Calculated properties

HfTeSe (C2/m); r2SCAN+rVV10; hafnium phonon band centre 103 cm-1; tellurium phonon band centre 113 cm-1; selenium phonon band centre 155 cm-1
GaCr$_{4}$Se$_{8}$ (F$\bar{4}$3m); r²SCAN; gallium phonon band centre 169 cm-1; chromium phonon band centre 200 cm-1; selenium phonon band centre 149 cm-1
Heusler Au2ZrIn (Fm-3m); r²SCAN; gold phonon band centre 66 cm-1; zirconium phonon band centre 137 cm-1; indium phonon band centre 112 cm-1
Ca$_{3}$CuRhO$_{6}$ (C2/c); r²SCAN; average phonon frequency ⟨ω⟩ 316 cm-1; Debye characteristic temperature from the first moment of the phonon spectrum 606 K; maximum phonon gap width Δω$_{max}$ 21 cm-1; phonon zero-point energy E$_{ZP}$ 58.8 meV/atom; specific isochoric heat capacity c$_{v}$ at T = 298 K 0.580 kJ/(kg K)
SrLa$_{2}$SnO$_{6}$ (R$\bar{3}$); r²SCAN; strontium phonon band centre 162 cm-1; lanthanum phonon band centre 128 cm-1; tin phonon band centre 212 cm-1; oxygen phonon band centre 368 cm-1
K$_{2}$SnSe$_{3}$ (P$\bar{1}$); r2SCAN+rVV10; potassium phonon band centre 101 cm-1; tin phonon band centre 146 cm-1; selenium phonon band centre 118 cm-1
Cu2HgGeSe2S2 (C2); r²SCAN; average phonon frequency ⟨ω⟩ 164 cm-1; Debye characteristic temperature from the first moment of the phonon spectrum 314 K; maximum phonon gap width Δω$_{max}$ 44 cm-1; phonon zero-point energy E$_{ZP}$ 30.4 meV/atom; specific isochoric heat capacity c$_{v}$ at T = 298 K 0.300 kJ/(kg K)
NaDyPd$_{6}$O$_{8}$ (Pm$\bar{3}$); r²SCAN; sodium phonon band centre 163 cm-1; dysprosium phonon band centre 115 cm-1; palladium phonon band centre 202 cm-1; oxygen phonon band centre 459 cm-1
MgCrV(PO$_{4}$)$_{2}$F$_{2}$ (P$\bar{1}$); r2SCAN+U; magnesium phonon band centre 329 cm-1; chromium phonon band centre 330 cm-1; vanadium phonon band centre 300 cm-1; phosphorus phonon band centre 649 cm-1; oxygen phonon band centre 524 cm-1; fluorine phonon band centre 337 cm-1
lithium iron phosphate (Cmcm); r2SCAN+U; lithium phonon band centre 363 cm-1; iron phonon band centre 201 cm-1; phosphorus phonon band centre 643 cm-1; oxygen phonon band centre 508 cm-1
Nb$_{3}$AsTe$_{3}$ (P6$_{3}$/m); r²SCAN; niobium phonon band centre 172 cm-1; arsenic phonon band centre 197 cm-1; tellurium phonon band centre 128 cm-1
Ba$_{6}$Mg$_{23}$ (Fm$\bar{3}$m); r²SCAN; barium phonon band centre 69 cm-1; magnesium phonon band centre 165 cm-1
Mn2V3O8 (C2/m); r2SCAN+U; manganese phonon band centre 178 cm-1; vanadium phonon band centre 300 cm-1; oxygen phonon band centre 440 cm-1
In3ZrF7 (P1); r2SCAN+rVV10; indium phonon band centre 73 cm-1; zirconium phonon band centre 224 cm-1; fluorine phonon band centre 235 cm-1
C$_{2}$H$_{6}$MnO$_{6}$P$_{2}$ (P$\bar{1}$); r2SCAN+rVV10; manganese phonon band centre 184 cm-1; hydrogen phonon band centre 1640 cm-1; carbon phonon band centre 794 cm-1; phosphorus phonon band centre 610 cm-1; oxygen phonon band centre 491 cm-1
Ba4SrF10 (I4/m); r²SCAN; barium phonon band centre 110 cm-1; strontium phonon band centre 136 cm-1; fluorine phonon band centre 223 cm-1
Ni$_{3}$AuSi$_{6}$ (R$\bar{3}$m); r²SCAN; nickel phonon band centre 242 cm-1; gold phonon band centre 78 cm-1; silicon phonon band centre 308 cm-1
BaAg (Pnma); r²SCAN; barium phonon band centre 65 cm-1; silver phonon band centre 68 cm-1
pyrite-type SnN$_{2}$; r²SCAN; tin phonon band centre 193 cm-1; nitrogen phonon band centre 578 cm-1
barium tellurate (P2$_{1}$/c); r²SCAN; barium phonon band centre 97 cm-1; tellurium phonon band centre 248 cm-1; oxygen phonon band centre 437 cm-1
Ca$_{3}$BiN (P6$_{3}$/mmc); r2SCAN+rVV10; calcium phonon band centre 193 cm-1; bismuth phonon band centre 63 cm-1; nitrogen phonon band centre 422 cm-1
Rb6I5 (C2/m); r2SCAN+rVV10; average phonon frequency ⟨ω⟩ 58 cm-1; Debye characteristic temperature from the first moment of the phonon spectrum 112 K; maximum phonon gap width Δω$_{max}$ 0 cm-1; phonon zero-point energy E$_{ZP}$ 10.8 meV/atom; specific isochoric heat capacity c$_{v}$ at T = 298 K 0.237 kJ/(kg K)
ordered Mg$_{0.5}$Cd$_{0.5}$Te$_{0.75}$Se$_{0.25}$ (C2); r2SCAN+rVV10; magnesium phonon band centre 234 cm-1; cadmium phonon band centre 95 cm-1; tellurium phonon band centre 102 cm-1; selenium phonon band centre 136 cm-1
silver tungsten sulfide (P$\bar{4}$2m); r2SCAN+rVV10; silver phonon band centre 85 cm-1; tungsten phonon band centre 161 cm-1; sulfur phonon band centre 265 cm-1